DFT results

Task: estimate the PBEsol result for Sc₂Mn₂FeCo₃C₂ in Fmmm.
Answer: mean distance from Fe to its 2 nearest neighbours 1.896 Å